Calculations on a Ru substitutional on Ge in orthorhombic perovskite ZnGeO3 (1 in every 8 substituted) with hybrid DFT (HSE06) yield an a-axis length of 5.089 Å, a b of 7.342 Å, a c of 5.011 Å, a doped-site bond distance d_avg, averaged over the 6 nearest neighbours of 1.977 Å and a lattice volume change on a per-atom basis of 1.263 %. With DFT-PBEsol, we obtain for HfTa2WC4 (space group Cm) a heat of formation of -0.59 eV/atom. With DFT-PBEsol, we obtain for ordered Cs0.4Na0.2Li0.4Br (space group C2/m) a hole effective mass (harmonic mean over directions) of 1.172 m_e. Calculations on ordered Ba1.5Sr0.5ZrS2Te2 (space group Amm2) with SCAN0 yield a calculated band-gap energy of 1.46 eV. Calculations on Zr3Fe2Rh(110) (space group P4/mmm) (thickness t = 9.0 Å) with DFT (r2SCAN) yield an avg. NN distance r_NN of 2.706 Å, a film thickness measured between the outermost atomic centers of 7.014 Å and a min. internuclear distance of 2.647 Å. Calculations on a neutral Rb-site vacancy in Rb2GeAs2 (space group Ibam) (cell size N_atoms = 30) with DD-r²SCANH yield a net magnetic moment of the simulation cell (spin only) of 1 μB and a maximum local spin moment of 0.135 μB. Calculations on BiSbSe2Cl2 (space group Pm) with rVV10 yield a D_calc of 5.219 g cm⁻³, an avg. NN distance r_NN of 2.841 Å, a mean Sb–neighbor distance (6 nearest neighbors) of 2.910 Å and a mean Bi–neighbor distance (6 nearest neighbors) of 2.911 Å. Calculations on TiNb4C4 (space group I4/m) with DFT (r2SCAN) yield a calculated band-gap energy of 0.00 eV. With DFT (r2SCAN), we obtain for a neutral S-site vacancy (site 2 of 4) in TaNb2ReS8 (space group Imm2) (cell size N_atoms = 24) an electronic density of states near the Fermi level (within about 0.4 eV) of 0.238 states/eV per atom. With DFT-PBEsol, we obtain for ZrTiGe(10-10) (space group P-62m) (thickness t = 12.2 Å) an electronic density of states near the Fermi level (within about 0.2 eV) of 0.988 states/eV per atom. With DFT-PBEsol, we obtain for a H substitutional on O (2-fold site) in Ba3As2O8 (space group R-3m) (1 in every 16 substituted) a net magnetic moment of the simulation cell (spin only) of 1 μB. Calculations on a K substitutional on Ba in Ba2Pt6GaGe (space group R-3m) (1 in every 6 substituted) with DFT (r2SCAN) yield a substitution energy E_sub of 1.84 eV.